Simulation summary

Formula, Space group, System, Method, Remark, Result
SiC, "F-43m, no. 216", "under (110)[1-10] shear, all other stress components relaxed", r2SCAN, -, stiffness of the softest long-wavelength acoustic mode at a shear strain of 45.5% 11.4 GPa
a-Al2O3/a-InGa3Zn2O8 stack, -, Zn atom (bonded to 4 O at 1.89 to 2.02 Å; 2.6 Å from the defect's centre; 5.6 Å into the amorphous InGa3Zn2O8 from the interface) at an O vacancy (charge +2; 6.5 Å into the amorphous InGa3Zn2O8 from the interface) in a stack, HSE06 ΔSCF, atoms' shifts narrowly missed their lab check; one small model of the interface; includes a wider rearrangement of the stack; atoms move off their sites, XPS binding-energy shift of Zn 2p from the same atom's defect-free value 0.83 eV